compound	space group	functional	remark	energy of mixing from Y3AlO6 and In3AlO6 in the R3 structure [meV/atom]
YIn2AlO6	R3	SCAN	doubtful: it includes the strain energy of another functional's geometry	14.05